Calculated properties

compound; symmetry; functional; remark; energy of mixing from Ba2Se3S and Ba2Te3S in the P1 structure [meV/atom]
Ba2TeSe2S; P1; PBEsol; doubtful: the k-mesh, or the interpolation on it, may be too coarse; 4.322